First-principles data

Crystal, Space group, Case, measured, Method, Remark, Result
cubic RbKMnF6, "F-43m, No. 216", spins parallel, -, PBEsol, -, largest spin moment on one atom 2.699 μB
rhombohedral CdAt2, "R-3m, No. 166", -, -, r2SCAN+rVV10+SOC, -, hole mass (harmonic mean over directions) 0.367 m_e
orthorhombic HfTi2VO8, "C222, No. 21", +1.6% biaxial strain in the (100) plane, -, HSE06, -, net moment 0.08 μB/atom
Sr3HfMn2O9, P-3m1, -, -, TASK, -, theoretical smallest direct gap 2.096 eV
tetragonal MgSc2GeN4, "I-42m, No. 121", -1.5% uniaxial strain along [100], -, PBEsol, -, volume 13.1 Å³/atom
tetragonal Ni5Pd, "P4/mmm, No. 123", -, -, PBEsol, -, bulk modulus 222 GPa
Sr2UMnO6, Fm-3m, -, -, PBEsol+U, -, largest spin moment on one atom 3.795 μB
tetragonal WSe3 (tungsten triselenide), "P4/mbm, No. 127", -, -, LDA, doubtful: the gap is so narrow that the bands may be crossed or inverted, theoretical smallest direct gap 0.558 eV
orthorhombic La2OsRhSi4, "Amm2, No. 38", -1% uniaxial strain along [100], -, PET-OMAD-S (machine-learned potential), -, volume 18.4 Å³/atom
tetragonal Sr3Al, "P4/mmm, No. 123", -, -, HSE06, -, density of states within about 0.2 eV of the Fermi level 0.620 states/eV per atom; mean Fermi velocity 4.054 10⁵ m/s; shear modulus (Hill average) 12.02 GPa; Young's modulus (Hill average) 29.32 GPa; elastic constant C11 33.02 GPa; elastic constant C12 10.40 GPa
3R-molybdenum(IV) selenide, -, +1% uniaxial strain along [0001], "unstrained MoSe2 (2H, P63/mmc): smallest direct gap = 1.69 eV (single crystal, 77 K, A exciton series limit, E perpendicular to c, exciton absorption series)", GFN1-xTB (tight binding), doubtful: it relaxed to a cell whose proportions differ from the given one's by over 8%, theoretical smallest direct gap 1.217 eV
SnSi4O9, C2, -, -, PBEsol, -, transverse speed of sound in a polycrystal 4.039 km/s; elastic Debye temperature 600.1 K
C5H12N2S, P21/c, -, -, HSE06+D3(BJ), doubtful, mean electron mass 2.96 m_e
rhombohedral NaSc2SbO6, "R3, No. 146", -, -, HSE06, doubtful, hole mass (harmonic mean over directions) 4.445 m_e
trigonal Ti5Cu3Al2, "P3m1, No. 156", -, -, r2SCAN, -, energy of formation -0.04 eV/atom
trigonal Pt5SSe8Te, "P3m1, No. 156", -, -, GFN1-xTB (tight binding), -, density of states within about 0.4 eV of the Fermi level 0.308 states/eV per atom